Crystal; Space group; Case; Method; Calculated smallest direct gap [eV]
ZrSSe; P21/m; (100) in-plane biaxial strain of +0.75%; optPBE-vdW; 0.902
HgTl2PbCl4; C2/m; -; HSE06; 3.217
CsK2I3; P-3m1; -; HISS+SOC; 4.874
B4P2AsSb; Amm2; under an applied pressure of 5 GPa; GFN1-xTB (tight binding); 1.075
LaBrClI; Pm; sheared by +3.38% between the [100] and [010] axes; r2SCAN; 2.994
Li2TlGaTe4; I-4; -; PBEsol+D3(BJ); 1.199
Ba5Sb4O15; P-3m1; -; N12-SX; 1.151
Cd3MgS2Te2; R3m; -; r2SCAN; 0.589